Relaxed structures from a DFT study of Re on Si's site in SiC (P63mc)

They can include metastable forms and reference structures, such as a clean host or a free molecule. Learned potentials proposed many of the starting structures, and made any amorphous part.

A periodic cell (C200ReSi199, charge -1), relaxed in HSE06:
400
Lattice="15.3638 0 0 -7.6819 13.3055 0 0 0 20.1123" pbc="T T T"
Si 3.074 -0.001 0
Si 6.145 -0.001 -0.002
Si 9.217 -0.001 0
Si -1.537 2.661 0.001
Si 1.538 2.662 0.002
Si 4.61 2.657 -0.001
Si 7.681 2.657 -0.001
Si 10.753 2.662 0.002
Si -3.074 5.324 0.002
Si 0.001 5.324 0.002
Si 3.078 5.325 0.004
Si 9.213 5.325 0.004
Si -4.606 7.986 -0.001
Si -1.537 7.985 0
Si 1.533 7.986 -0.001
Si -6.142 10.646 -0.001
Si -3.072 10.645 -0.002
Si -0.001 10.645 -0.002
Si 3.068 10.646 -0.001
Si 6.145 10.639 0.004
Si -7.682 13.304 0.002
Si 4.608 13.304 0.002
C 6.145 5.222 1.843
C 4.522 8.034 1.843
C 7.769 8.034 1.843
C 0 0.002 1.887
C 3.073 0 1.885
C 9.218 0 1.885
C 12.291 0.002 1.887
C 4.599 2.636 1.883
C 7.691 2.636 1.883
C -1.537 2.661 1.886
C 1.535 2.66 1.887
C 10.756 2.66 1.887
C -3.072 5.322 1.887
C -0.002 5.322 1.887
C 3.069 5.321 1.887
C 9.221 5.321 1.887
C -4.583 7.988 1.883
C -1.537 7.984 1.885
C 1.51 7.988 1.883
C -3.07 10.647 1.883
C -0.004 10.647 1.883
C 6.145 10.648 1.887
C -6.129 10.665 1.883
C 3.056 10.665 1.883
C -1.537 13.302 1.883
Si 0 1.774 2.514
Si 3.07 1.768 2.514
Si 6.145 1.769 2.512
Si 9.22 1.768 2.514
Si 12.291 1.774 2.514
Si -1.537 4.436 2.514
Si 1.538 4.436 2.514
Si 4.605 4.415 2.505
Si 7.685 4.415 2.505
Si 10.752 4.436 2.514
Si -3.066 7.098 2.514
Si -0.007 7.098 2.514
Si 3.053 7.104 2.506
Si 9.238 7.104 2.506
Si -4.605 9.76 2.512
Si -1.537 9.757 2.512
Si 1.532 9.76 2.512
Si 4.593 9.771 2.506
Si 7.698 9.771 2.506
Si -6.141 12.424 2.514
Si -3.073 12.419 2.512
Si 0 12.419 2.512
Si 3.068 12.424 2.514
Si 6.145 12.416 2.514
Re 6.145 7.096 2.601
C 0 1.774 4.407
C 3.072 1.773 4.407
C 6.145 1.772 4.406
C 9.219 1.773 4.407
C 12.291 1.774 4.407
C -1.537 4.435 4.407
C 1.537 4.436 4.407
C 4.611 4.432 4.405
C 7.679 4.432 4.405
C 10.753 4.436 4.407
C -3.072 7.097 4.407
C -0.002 7.097 4.407
C 3.071 7.1 4.405
C 9.219 7.1 4.405
C -4.608 9.759 4.406
C -1.537 9.758 4.406
C 1.534 9.759 4.406
C 4.605 9.757 4.405
C 7.685 9.757 4.405
C -6.145 12.42 4.407
C -3.073 12.419 4.406
C 0 12.419 4.406
C 3.072 12.42 4.407
C 6.145 12.418 4.407
C 6.145 7.097 4.616
Si -0.001 -0.001 5.026
Si 3.072 0 5.026
Si 6.145 0.001 5.025
Si 9.218 0 5.026
Si 12.291 -0.001 5.026
Si -1.537 2.661 5.026
Si 1.537 2.662 5.026
Si 4.61 2.664 5.024
Si 7.681 2.664 5.024
Si 10.753 2.662 5.026
Si 0.001 5.323 5.026
Si 3.08 5.327 5.022
Si 9.211 5.327 5.022
Si 12.289 5.323 5.026
Si -1.537 7.983 5.026
Si 1.538 7.983 5.024
Si 10.752 7.983 5.024
Si -3.074 10.644 5.025
Si 0 10.644 5.025
Si 3.074 10.643 5.024
Si 6.145 10.636 5.022
Si 9.216 10.643 5.024
Si 6.145 5.321 5.055
Si 4.608 7.984 5.055
Si 7.683 7.984 5.055
C 0 0 6.914
C 3.073 0 6.914
C 6.145 0 6.914
C 9.217 0 6.914
C 12.291 0 6.914
C -1.537 2.661 6.914
C 1.536 2.661 6.914
C 4.609 2.659 6.916
C 7.681 2.659 6.916
C 10.754 2.661 6.914
C -3.073 5.323 6.914
C 0 5.323 6.914
C 3.073 5.323 6.913
C 6.145 5.302 6.947
C 9.217 5.323 6.913
C -4.607 7.985 6.916
C -1.537 7.984 6.914
C 1.534 7.985 6.916
C 4.592 7.994 6.947
C 7.699 7.994 6.947
C -6.143 10.646 6.916
C -3.073 10.645 6.914
C -0.001 10.645 6.914
C 3.07 10.646 6.916
C 6.145 10.643 6.913
Si 1.536 0.887 7.54
Si 4.608 0.887 7.541
Si 7.682 0.887 7.541
Si 10.754 0.887 7.54
Si 13.827 0.887 7.54
Si 0 3.549 7.54
Si 3.074 3.549 7.54
Si 9.216 3.55 7.54
Si 12.29 3.549 7.54
Si -1.537 6.21 7.54
Si 1.538 6.211 7.54
Si 4.61 6.21 7.546
Si 7.68 6.21 7.546
Si 10.752 6.211 7.54
Si -3.073 8.87 7.541
Si -0.001 8.87 7.541
Si 6.145 8.869 7.546
Si -4.61 11.532 7.541
Si -1.537 11.532 7.541
Si 1.536 11.532 7.541
Si 4.609 11.529 7.54
Si 7.682 11.529 7.54
Si 6.145 3.541 7.556
Si 3.066 8.874 7.556
Si 9.224 8.874 7.556
C 1.536 0.887 9.434
C 4.609 0.886 9.435
C 7.682 0.886 9.435
C 10.754 0.887 9.434
C 13.827 0.887 9.434
C 0 3.548 9.434
C 3.073 3.548 9.435
C 6.145 3.541 9.446
C 9.217 3.548 9.435
C 12.291 3.548 9.434
C -1.537 6.21 9.434
C 1.536 6.21 9.435
C 4.608 6.209 9.441
C 7.683 6.209 9.441
C 10.754 6.21 9.435
C -3.072 8.871 9.435
C -0.001 8.871 9.435
C 3.066 8.874 9.446
C 6.145 8.872 9.441
C 9.224 8.874 9.446
C -4.609 11.532 9.435
C -1.537 11.532 9.434
C 1.535 11.532 9.435
C 4.608 11.531 9.435
C 7.682 11.531 9.435
Si 0 0 10.054
Si 3.073 0 10.054
Si 6.145 0 10.054
Si 9.218 0 10.054
Si 12.291 0 10.054
Si -1.537 2.661 10.054
Si 1.537 2.662 10.054
Si 4.608 2.659 10.058
Si 7.682 2.659 10.058
Si 10.754 2.662 10.054
Si -3.073 5.323 10.054
Si 0 5.323 10.054
Si 3.073 5.323 10.056
Si 6.145 5.321 10.057
Si 9.218 5.323 10.056
Si -4.607 7.984 10.058
Si -1.537 7.984 10.054
Si 1.534 7.984 10.058
Si 4.607 7.984 10.057
Si 7.683 7.984 10.057
Si -6.144 10.646 10.058
Si -3.073 10.645 10.054
Si -0.001 10.645 10.054
Si 3.071 10.646 10.058
Si 6.145 10.644 10.056
C -0.001 0.001 11.941
C 3.072 0 11.941
C 6.145 0 11.941
C 9.218 0 11.941
C 12.291 0.001 11.941
C -1.537 2.661 11.941
C 1.535 2.661 11.941
C 4.607 2.66 11.944
C 7.683 2.66 11.944
C 10.755 2.661 11.941
C -3.073 5.322 11.941
C -0.001 5.322 11.941
C 3.071 5.322 11.943
C 6.145 5.322 11.944
C 9.219 5.322 11.943
C -4.608 7.983 11.944
C -1.537 7.983 11.941
C 1.534 7.983 11.944
C 4.608 7.984 11.944
C 7.682 7.984 11.944
C -6.146 10.646 11.944
C -3.073 10.645 11.941
C 0 10.645 11.941
C 3.072 10.646 11.944
C 6.145 10.646 11.943
Si -0.001 1.774 12.57
Si 3.071 1.774 12.57
Si 6.145 1.774 12.57
Si 9.219 1.774 12.57
Si 12.291 1.774 12.57
Si -1.537 4.435 12.57
Si 1.536 4.435 12.57
Si 4.609 4.435 12.571
Si 7.682 4.435 12.571
Si 10.755 4.435 12.57
Si -3.072 7.096 12.57
Si -0.001 7.096 12.571
Si 3.072 7.096 12.571
Si 6.145 7.097 12.571
Si 9.218 7.096 12.571
Si -4.609 9.758 12.57
Si -1.537 9.757 12.57
Si 1.536 9.758 12.57
Si 4.609 9.758 12.571
Si 7.681 9.758 12.571
Si -6.146 12.42 12.571
Si -3.073 12.419 12.57
Si 0 12.419 12.57
Si 3.073 12.42 12.57
Si 6.145 12.419 12.57
C -0.001 1.775 14.462
C 3.071 1.774 14.461
C 6.145 1.774 14.461
C 9.22 1.774 14.461
C 12.291 1.775 14.462
C -1.537 4.435 14.462
C 1.535 4.435 14.462
C 4.608 4.435 14.461
C 7.682 4.435 14.461
C 10.755 4.435 14.462
C -3.072 7.095 14.461
C -0.002 7.095 14.461
C 3.072 7.096 14.461
C 6.145 7.096 14.462
C 9.219 7.096 14.461
C -4.609 9.758 14.461
C -1.537 9.757 14.461
C 1.536 9.758 14.461
C 4.609 9.758 14.461
C 7.682 9.758 14.461
C -6.146 12.42 14.461
C -3.073 12.419 14.461
C 0 12.419 14.461
C 3.073 12.42 14.461
C 6.145 12.42 14.462
Si -0.001 0.001 15.085
Si 3.072 0.001 15.083
Si 6.145 0 15.083
Si 9.219 0.001 15.083
Si 12.291 0.001 15.085
Si -1.537 2.661 15.085
Si 1.536 2.661 15.085
Si 4.607 2.661 15.082
Si 7.683 2.661 15.082
Si 10.755 2.661 15.085
Si -3.073 5.322 15.085
Si -0.001 5.322 15.085
Si 3.072 5.322 15.084
Si 6.145 5.322 15.084
Si 9.218 5.322 15.084
Si -4.608 7.982 15.082
Si -1.537 7.983 15.083
Si 1.535 7.982 15.082
Si 4.609 7.984 15.084
Si 7.682 7.984 15.084
Si -6.146 10.646 15.082
Si -3.073 10.645 15.083
Si 0 10.645 15.083
Si 3.073 10.646 15.082
Si 6.145 10.645 15.084
C 0 0.001 16.97
C 3.072 0 16.967
C 6.145 0 16.967
C 9.218 0 16.967
C 12.291 0.001 16.97
C -1.537 2.661 16.97
C 1.536 2.661 16.97
C 4.606 2.659 16.964
C 7.684 2.659 16.964
C 10.755 2.661 16.97
C -3.073 5.322 16.97
C -0.001 5.322 16.97
C 3.071 5.322 16.967
C 6.145 5.32 16.966
C 9.219 5.322 16.967
C -4.606 7.982 16.964
C -1.537 7.983 16.967
C 1.533 7.982 16.964
C 4.607 7.985 16.966
C 7.683 7.985 16.966
C -6.145 10.648 16.964
C -3.073 10.645 16.967
C -0.001 10.645 16.967
C 3.072 10.648 16.964
C 6.145 10.646 16.967
Si 1.536 0.887 17.6
Si 4.609 0.887 17.598
Si 7.682 0.887 17.598
Si 10.754 0.887 17.6
Si 13.827 0.887 17.6
Si 0 3.549 17.6
Si 3.073 3.549 17.6
Si 6.145 3.542 17.591
Si 9.217 3.549 17.6
Si 12.291 3.549 17.6
Si -1.537 6.21 17.6
Si 1.537 6.21 17.6
Si 4.608 6.209 17.599
Si 7.683 6.209 17.599
Si 10.754 6.21 17.6
Si -3.072 8.871 17.598
Si -0.001 8.871 17.598
Si 3.067 8.874 17.591
Si 6.145 8.872 17.599
Si 9.224 8.874 17.591
Si -4.609 11.532 17.598
Si -1.537 11.532 17.598
Si 1.536 11.532 17.598
Si 4.609 11.531 17.6
Si 7.682 11.531 17.6
C 1.536 0.887 19.491
C 4.608 0.884 19.487
C 7.682 0.884 19.487
C 10.754 0.887 19.491
C 13.827 0.887 19.491
C 0 3.548 19.491
C 3.073 3.548 19.49
C 6.145 3.53 19.471
C 9.217 3.548 19.49
C 12.291 3.548 19.491
C -1.537 6.21 19.491
C 1.536 6.21 19.49
C 4.608 6.209 19.484
C 7.682 6.209 19.484
C 10.754 6.21 19.49
C -3.07 8.872 19.487
C -0.004 8.872 19.487
C 3.057 8.88 19.471
C 6.145 8.871 19.484
C 9.234 8.88 19.471
C -4.607 11.534 19.487
C -1.537 11.532 19.487
C 1.533 11.534 19.487
C 4.608 11.531 19.49
C 7.682 11.531 19.49
Si 6.145 5.305 20.098
Si 4.594 7.992 20.099
Si 7.697 7.992 20.099

A periodic cell (C200ReSi199, charge +1, net moment 2 μB), relaxed in DD-r2SCAN (15.1% exact exchange):
400
Lattice="15.3472 0 0 -7.6736 13.291 0 0 0 20.0951" pbc="T T T"
Si -0.001 0 -0.001
Si 3.069 0 -0.001
Si 6.139 0 -0.001
Si 9.208 0.001 -0.001
Si 12.277 0.001 -0.001
Si -1.536 2.659 -0.001
Si 1.534 2.659 -0.001
Si 4.604 2.659 -0.001
Si 7.674 2.659 -0.001
Si 10.742 2.659 -0.001
Si -3.07 5.317 -0.001
Si -0.001 5.317 -0.001
Si 3.069 5.318 -0.002
Si 6.139 5.317 -0.001
Si 9.208 5.317 -0.001
Si -4.605 7.974 -0.001
Si -1.535 7.974 -0.001
Si 1.534 7.975 -0.001
Si 4.603 7.975 -0.001
Si 7.673 7.974 -0.001
Si -6.14 10.633 -0.001
Si -3.07 10.633 -0.001
Si 0 10.633 -0.002
Si 3.069 10.633 -0.001
Si 6.138 10.633 -0.002
C -0.001 0 1.884
C 3.069 0 1.884
C 6.138 0 1.884
C 9.208 0.001 1.883
C 12.277 0.001 1.883
C -1.536 2.659 1.883
C 1.534 2.659 1.884
C 4.603 2.659 1.884
C 7.674 2.659 1.883
C 10.742 2.659 1.883
C -3.07 5.317 1.883
C -0.001 5.317 1.883
C 3.069 5.318 1.882
C 6.139 5.317 1.883
C 9.208 5.317 1.883
C -4.605 7.974 1.883
C -1.535 7.975 1.883
C 1.534 7.975 1.883
C 4.604 7.975 1.883
C 7.673 7.975 1.883
C -6.14 10.633 1.884
C -3.07 10.633 1.884
C 0 10.633 1.882
C 3.069 10.633 1.883
C 6.138 10.633 1.882
Si -0.002 1.773 2.508
Si 3.069 1.773 2.509
Si 6.14 1.773 2.508
Si 9.208 1.773 2.51
Si 12.277 1.773 2.51
Si -1.536 4.431 2.51
Si 1.534 4.433 2.508
Si 4.604 4.433 2.508
Si 7.673 4.431 2.51
Si 10.742 4.431 2.511
Si -3.07 7.088 2.51
Si 0 7.089 2.509
Si 3.069 7.09 2.51
Si 6.138 7.089 2.509
Si 9.208 7.088 2.51
Si -4.605 9.746 2.508
Si -1.534 9.746 2.508
Si 1.535 9.747 2.51
Si 4.603 9.747 2.51
Si 7.671 9.746 2.508
Si -6.139 12.405 2.509
Si -3.07 12.405 2.509
Si 0.001 12.404 2.508
Si 3.069 12.405 2.509
Si 6.137 12.404 2.508
C -0.001 1.773 4.4
C 3.069 1.773 4.404
C 6.139 1.773 4.4
C 9.208 1.772 4.401
C 12.277 1.772 4.401
C -1.535 4.431 4.401
C 1.534 4.434 4.398
C 4.603 4.434 4.398
C 7.673 4.431 4.401
C 10.742 4.431 4.402
C -3.07 7.089 4.401
C 0 7.089 4.4
C 3.069 7.09 4.401
C 6.138 7.089 4.4
C 9.207 7.089 4.401
C -4.605 9.746 4.4
C -1.533 9.746 4.398
C 1.535 9.747 4.401
C 4.603 9.747 4.401
C 7.67 9.746 4.398
C -6.14 12.405 4.404
C -3.07 12.405 4.404
C 0.002 12.404 4.398
C 3.069 12.405 4.4
C 6.136 12.404 4.398
Si 3.069 0 5.016
Si 6.145 -0.001 5.011
Si 9.21 0 5.019
Si 12.275 0 5.019
Si 15.34 -0.001 5.011
Si -1.537 2.66 5.019
Si 1.532 2.664 5.011
Si 4.606 2.664 5.011
Si 7.675 2.66 5.019
Si 10.742 2.659 5.021
Si -3.07 5.317 5.021
Si -0.001 5.319 5.018
Si 3.069 5.319 5.019
Si 6.139 5.319 5.019
Si 9.208 5.317 5.021
Si -4.605 7.973 5.019
Si -1.534 7.974 5.019
Si 1.535 7.975 5.02
Si 4.603 7.975 5.02
Si 7.672 7.974 5.019
Si -3.066 10.628 5.011
Si 0.002 10.632 5.018
Si 3.069 10.633 5.02
Si 6.136 10.632 5.018
Si 9.204 10.628 5.011
C 3.069 0 6.934
C 9.21 -0.001 6.904
C 12.275 -0.001 6.904
C -1.536 2.659 6.907
C 1.532 2.669 6.898
C 4.606 2.669 6.898
C 7.674 2.659 6.907
C 10.742 2.658 6.906
C -3.07 5.317 6.906
C -0.001 5.319 6.904
C 3.069 5.318 6.905
C 6.138 5.32 6.904
C 9.208 5.317 6.906
C -4.605 7.974 6.907
C -1.533 7.974 6.904
C 1.535 7.975 6.906
C 4.603 7.975 6.906
C 7.671 7.974 6.904
C -3.062 10.626 6.898
C 0.001 10.632 6.905
C 3.069 10.632 6.906
C 6.137 10.632 6.905
C 9.2 10.626 6.898
C -1.525 13.288 6.898
C 7.663 13.288 6.898
Si 1.506 0.903 7.495
Si 4.632 0.903 7.495
Si 7.682 0.888 7.53
Si 10.742 0.887 7.533
Si 13.802 0.888 7.53
Si 9.21 3.546 7.534
Si 12.275 3.546 7.534
Si -0.006 3.552 7.53
Si 3.069 3.55 7.529
Si 6.144 3.552 7.53
Si -1.536 6.203 7.533
Si 1.534 6.205 7.533
Si 4.604 6.205 7.533
Si 7.673 6.203 7.533
Si 10.742 6.201 7.534
Si -3.066 8.852 7.53
Si 0.001 8.86 7.533
Si 3.069 8.861 7.534
Si 6.137 8.86 7.533
Si 9.204 8.852 7.53
Si -4.605 11.487 7.495
Si -1.53 11.516 7.529
Si 1.536 11.519 7.533
Si 4.601 11.519 7.533
Si 7.668 11.516 7.529
C 1.441 0.94 9.393
C 4.697 0.94 9.393
C 7.692 0.889 9.423
C 10.742 0.888 9.424
C 13.793 0.889 9.423
C 9.21 3.546 9.425
C 12.275 3.546 9.425
C -0.013 3.56 9.423
C 3.069 3.55 9.424
C 6.15 3.56 9.423
C -1.537 6.202 9.424
C 1.533 6.205 9.425
C 4.604 6.205 9.425
C 7.675 6.202 9.424
C 10.742 6.2 9.425
C -3.063 8.843 9.423
C 9.201 8.843 9.423
C 0.001 8.859 9.425
C 3.069 8.861 9.425
C 6.137 8.859 9.425
C -4.605 11.412 9.393
C -1.531 11.517 9.424
C 1.536 11.519 9.425
C 4.601 11.519 9.425
C 7.668 11.517 9.424
Re 3.069 0 9.994
Si 7.681 2.663 10.049
Si 10.742 2.66 10.048
Si 13.804 2.663 10.049
Si -3.071 5.316 10.048
Si -0.004 5.328 10.049
Si 3.069 5.329 10.048
Si 6.142 5.328 10.049
Si 9.209 5.316 10.048
Si -1.527 7.967 10.049
Si 1.536 7.976 10.048
Si 4.602 7.976 10.048
Si 7.665 7.967 10.049
Si 10.742 7.966 10.049
Si 0.01 10.627 10.048
Si 3.069 10.631 10.048
Si 6.128 10.627 10.048
Si 1.545 13.289 10.049
Si 4.592 13.289 10.049
Si 1.519 2.708 10.059
Si 4.619 2.708 10.059
Si -3.035 10.596 10.059
Si 9.173 10.596 10.059
Si -1.485 13.28 10.059
Si 7.623 13.28 10.059
C 6.145 0 11.935
C 9.21 0 11.932
C 12.275 0 11.932
C 15.34 0 11.935
C -1.536 2.659 11.931
C 1.532 2.665 11.935
C 4.606 2.665 11.935
C 7.674 2.659 11.931
C 10.742 2.659 11.931
C -3.07 5.317 11.931
C -0.001 5.319 11.932
C 3.069 5.319 11.932
C 6.139 5.319 11.932
C 9.208 5.317 11.931
C -4.605 7.974 11.931
C -1.534 7.973 11.932
C 1.534 7.975 11.932
C 4.603 7.975 11.932
C 7.671 7.973 11.932
C -3.066 10.628 11.935
C 0.001 10.632 11.932
C 3.069 10.633 11.932
C 6.137 10.632 11.932
C 9.204 10.628 11.935
C 3.069 0 11.983
Si -0.006 1.776 12.565
Si 3.069 1.804 12.58
Si 6.144 1.776 12.565
Si 9.21 1.773 12.562
Si 12.275 1.773 12.562
Si -1.536 4.432 12.562
Si 1.532 4.441 12.567
Si 4.606 4.441 12.567
Si 7.674 4.432 12.562
Si 10.742 4.431 12.561
Si -3.069 7.087 12.562
Si 0.001 7.09 12.564
Si 3.069 7.092 12.563
Si 6.137 7.09 12.564
Si 9.207 7.087 12.562
Si -4.605 9.741 12.565
Si -1.527 9.74 12.567
Si 1.537 9.746 12.563
Si 4.601 9.746 12.563
Si 7.665 9.74 12.567
Si -6.167 12.39 12.58
Si -3.043 12.39 12.58
Si 0.01 12.402 12.567
Si 3.069 12.404 12.564
Si 6.128 12.402 12.567
C 10.742 4.431 14.45
C 0 1.772 14.451
C 3.069 1.777 14.459
C 6.138 1.772 14.452
C 9.208 1.772 14.45
C 12.277 1.772 14.45
C -1.535 4.431 14.45
C 1.534 4.432 14.453
C 4.604 4.432 14.453
C 7.673 4.431 14.451
C -3.07 7.089 14.45
C 0 7.089 14.452
C 3.069 7.089 14.451
C 6.138 7.089 14.452
C 9.208 7.089 14.451
C -4.605 9.747 14.452
C -1.534 9.746 14.453
C 1.535 9.747 14.451
C 4.603 9.747 14.451
C 7.672 9.746 14.453
C -6.143 12.403 14.459
C -3.066 12.403 14.459
C 0.001 12.405 14.453
C 3.069 12.405 14.452
C 6.137 12.405 14.453
Si 3.069 0 15.077
Si 6.143 0.002 15.078
Si 9.21 0.001 15.075
Si 12.275 0.001 15.075
Si 15.341 0.002 15.078
Si 1.53 2.662 15.078
Si 4.607 2.662 15.078
Si 7.675 2.66 15.074
Si 10.742 2.659 15.073
Si 13.81 2.66 15.074
Si -3.071 5.316 15.073
Si -0.002 5.318 15.075
Si 3.069 5.319 15.076
Si 6.14 5.318 15.075
Si 9.208 5.317 15.073
Si -1.535 7.973 15.075
Si 1.534 7.975 15.074
Si 4.603 7.975 15.074
Si 7.673 7.973 15.075
Si 10.742 7.973 15.074
Si -3.069 10.628 15.078
Si 0.001 10.632 15.076
Si 3.069 10.633 15.074
Si 6.136 10.632 15.076
Si 9.206 10.628 15.078
C -0.001 0.001 16.958
C 3.069 0 16.956
C 6.139 0.001 16.958
C 9.208 0.001 16.956
C 12.277 0.001 16.956
C -1.535 2.659 16.956
C 1.534 2.659 16.958
C 4.604 2.659 16.958
C 7.673 2.659 16.956
C 10.742 2.659 16.955
C -3.07 5.317 16.955
C -0.001 5.317 16.956
C 3.069 5.317 16.957
C 6.139 5.317 16.957
C 9.208 5.317 16.955
C -4.605 7.975 16.956
C -1.535 7.975 16.956
C 1.534 7.975 16.956
C 4.604 7.975 16.956
C 7.673 7.975 16.956
C -6.14 10.633 16.958
C -3.07 10.633 16.958
C 0 10.633 16.957
C 3.069 10.633 16.956
C 6.138 10.633 16.957
Si 1.534 0.887 17.586
Si 4.604 0.887 17.586
Si 7.674 0.887 17.586
Si 10.742 0.887 17.585
Si 13.811 0.887 17.586
Si -0.002 3.545 17.586
Si 3.069 3.546 17.586
Si 6.14 3.545 17.586
Si 9.208 3.545 17.585
Si 12.277 3.545 17.585
Si -1.536 6.203 17.585
Si 1.534 6.203 17.585
Si 4.604 6.203 17.585
Si 7.674 6.203 17.585
Si 10.742 6.202 17.585
Si -3.07 8.86 17.586
Si 0 8.861 17.585
Si 3.069 8.861 17.585
Si 6.138 8.861 17.585
Si 9.208 8.86 17.586
Si -4.605 11.519 17.586
Si -1.534 11.519 17.586
Si 1.535 11.519 17.585
Si 4.603 11.519 17.585
Si 7.672 11.519 17.586
C 1.534 0.886 19.475
C 4.603 0.886 19.475
C 7.673 0.887 19.475
C 10.742 0.887 19.474
C 13.812 0.887 19.475
C -0.001 3.545 19.475
C 3.069 3.545 19.474
C 6.139 3.545 19.475
C 9.208 3.545 19.474
C 12.277 3.545 19.474
C -1.536 6.203 19.474
C 1.534 6.203 19.474
C 4.604 6.203 19.474
C 7.673 6.203 19.474
C 10.742 6.203 19.474
C -3.07 8.861 19.475
C -0.001 8.861 19.474
C 3.069 8.861 19.474
C 6.138 8.861 19.474
C 9.208 8.861 19.475
C -4.605 11.519 19.475
C -1.535 11.519 19.474
C 1.534 11.519 19.474
C 4.603 11.519 19.474
C 7.673 11.519 19.474
